When a neutral Tl vacancy (site 2 of 2) in ScTl2InBr6 [R3] (30-atom cell) is calculated with DD-r2SCANH, the theoretical largest gap near E$_{F}$ is 1.941 eV, the theoretical E$_{gap}$ (HOMO-LUMO) is 1.615 eV, the net μ$_{spin}$ per cell is 1 μB and the largest local spin magnetic moment μ$_{spin}$ is 0.398 μB.